First-principles data

## bare CoSi2(111), ending in a Si-Co-Si trilayer, C atom (in C4H10AlO; bonded to 3 H and Al) of reacted AlMe2(OiPr) (split into C4H10AlO (on Co and Si) and CH3 (on Si)), coverage 0.91 per nm²
PBEsol ΔSCF on r2SCAN+rVV10 geometries results
remark: not checked against measurements; other products may be lower
binding-energy shift of the C 1s photoelectron peak, vacuum-referenced by adding the adsorbate-free surface's work function, relative to C attached to 3 H and one Al in gas-phase Me2AlOiPr: -0.63 eV

## OH-terminated α-cristobalite SiO$_2$(101) bearing 4.9 single Si–OH groups per square nanometer, C atom (in C7H12HfNS; bonded to 3 H and N; one of 2 alike) of the adsorbed product of the step O-Hf(C5H5)(NMe2)2* + H2S → O-Hf(C5H5)(NMe2)(SH)* + HNMe2 (earlier: HfCp(NMe2)3 binds at O-H and loses NMe2 as HNMe2), θ = 0.61 nm⁻²
HSE06 ΔSCF on r2SCAN+rVV10 geometries results
remark: not checked against measurements; the product may have lower forms
C 1s BE shift with respect to C attached to 3 H and one N in the free CpHf(NMe2)3 molecule: 0.27 eV

## NiSi(010) (clean surface, Pnma indexing, b = shortest axis), C atom (bonded to 2 C and O, and to Ni of the surface) of intact adsorbed acetylacetone (enol), θ = 0.89 nm⁻²
RPBE ΔSCF on r2SCAN+rVV10 geometries results
remark: not checked against measurements; the thin slab distorts; the surface is metastable, as it has a lower form
core-level C 1s binding-energy shift (relative to C bonded to O and 2 C in gaseous Hacac, 1.31, 1.38 and 1.49 Å from its heavy neighbours, after adding the adsorbate-free surface's work function): -2.00 eV

## β-Si$_3$N$_4$(0001) (6.0 NH$_2$/nm², 6.0 NH/nm²), C atom (bonded to 3 H and Al; one of 2 alike) of intact adsorbed AlMe2(OiPr), θ = 0.67 nm⁻²
PBEsol ΔSCF on r2SCAN+rVV10 geometries results
remark: not checked against measurements
ΔE$_B$(C 1s) relative to gaseous Me2AlOiPr (reference C bound to 3 H and Al): -2.43 eV

## 4H-SiC/SiO$_2$ heterostructure formed on the polar faces, C atom (bonded to 4 Si at 1.86 to 1.90 Å; 3.1 Å from the defect's centre; 6.4 Å into the 4H-SiC from the interface at the Si face (0001) of 4H-SiC) at Si on C's site (charge 0; 6.4 Å into the 4H-SiC from the interface at the Si face (0001) of 4H-SiC) in a stack
HSE06 ΔSCF results
remark: atoms' shifts narrowly missed their lab check; one small model of the interface
C 1s core-level shift (CLS) referenced to the average binding energy inside the 4H-SiC with the defect absent: -0.03 eV

## W(110) (clean surface), C atom (in C8H24N4Ta; bonded to 3 H and N, and to W of the surface) of reacted Ta(NMe2)5 (split into C8H24N4Ta (on W) and C2H6N (on W)), θ = 0.88 nm⁻²
RPBE ΔSCF on r2SCAN+rVV10 geometries results
remark: not checked against measurements; other products may be lower
shift in carbon 1s binding energy from that of carbon bonded to 3 H and N in gaseous pentakis(dimethylamino)tantalum, after addition of the adsorbate-free surface's work function: -0.50 eV

## amorphous HfO$_2$ surface with OH at an areal density of 6.7 nm⁻², C atom (bonded to H, C and N; 1.1 Å below the adsorbate-free surface's top heavy atom) of intact adsorbed imidazole, θ = 0.84 nm⁻²
HSE06 ΔSCF on r2SCAN+rVV10 geometries results
remark: not checked against measurements; one small patch, and a learned potential made the glass
core-level C 1s binding-energy shift (relative to C bonded to H, C and N in gaseous imidazole, 1.37 and 1.37 Å from its heavy neighbours): -0.66 eV

## 4H-SiC (space group P6$_3$mc), Si$_{C}$-O$_{i}$ associate, 4H polytype, charge +2, on the C site with 4 Si at 1.88 to 1.90 Å, atom: C with 5 Si at 1.94 to 2.21 Å, 2.0 Å from the defect
r2SCAN ΔSCF results
remark: such values missed their lab check
C 1s XPS chemical shift vs. the equivalent site in the defect-free crystal: 2.14 eV
C 1s core-level shift with respect to the site-averaged pristine bulk value: 2.12 eV
C 1s BE shift due to initial-state effects, relative to the same lattice site in the pristine bulk: 2.42 eV
final-state term of the C 1s CLS (referenced to the equivalent site in the defect-free bulk): -0.28 eV

## Ru(0001)-(2×2) with 0.25 ML of O in hcp sites, C atom (in C14H17Ru; bonded to H, 2 C and Ru, and to Ru of the surface) of the adsorbed product of the step Ru(EtCp)2 → C14H17Ru* + H* (Ru(EtCp)2 dissociates at a C-H bond of an ethyl's CH3), θ = 0.99 nm⁻²
RPBE ΔSCF on r2SCAN+rVV10 geometries results
remark: not checked against measurements; the product may have lower forms
E$_B$(C 1s) + Φ(adsorbate-free surface) − E$_B$(C 1s of C bonded to H, 2 C and Ru in gaseous Ru(EtCp)2, heavy neighbors at 1.43, 1.43 and 2.18 Å): -0.20 eV

## amorphous InGaZnO$_4$ surface with OH at an areal density of 6.9 nm⁻², C atom (in C2H6Si; bonded to 3 H and Si; C-Si 1.88 Å) of the adsorbed product of the step O-H* + O-SiMe2(NMe2)* → (O)2SiMe2* + HNMe2 (earlier: SiMe2(NMe2)2 binds at O-H and loses NMe2 as HNMe2), θ = 0.86 nm⁻²
PBEsol ΔSCF on r2SCAN+rVV10 geometries results
remark: not checked against measurements; one small patch, and a learned potential made the glass; the surface is metastable, as it has a lower form; the product may have lower forms
C 1s photoemission peak shift on the binding-energy scale, taking C coordinated to 3 H and one Si in vapor-phase SiMe2(NMe2)2 as zero: -0.89 eV

## clean monoclinic ZrO$_2$(-111) surface, C atom (bonded to H, N and C; one of 2 alike) of intact adsorbed pyridine, θ = 0.75 nm⁻²
PBEsol ΔSCF on r2SCAN+rVV10 geometries results
remark: not checked against measurements
core-level C 1s binding-energy shift (relative to C bonded to H, N and C in gaseous pyridine): -0.09 eV

## Ir(111) (clean surface), C atom (bonded to O and Mo; one of 3 alike) of intact adsorbed Mo(CO)6, θ = 0.98 nm⁻²
PBEsol ΔSCF on r2SCAN+rVV10 geometries results
remark: not checked against measurements; at best metastable, as a reacted form is lower
C 1s core-level shift (work function of the adsorbate-free surface added) with respect to C bound to O and Mo in gaseous molybdenum hexacarbonyl: -2.08 eV